Within DFT-PBEsol, a neutral vacant Mg site (VMg) in Ag2MgSiS4 in I-4 (32-atom supercell) is found to have an average outward displacement of the defect's nearest neighbors of -0.152 Å and a max. displacement of host atoms of 0.213 Å.